compound	case	method	mean net Bader charge of Sc [e]	mean net Bader charge of Hf [e]	mean net Bader charge of O [e]
polar orthorhombic (Pca21) HfO2 with Sc on 6.25% of the cation sites and compensating vacancies on 1.56% of the O sites	clamped to the polar phase's (001) plane at -1% biaxial strain, in its own lowest orientation, one quasi-random Hf30Sc2O63 cell	r2SCAN+rVV10	2.11	2.73	-1.36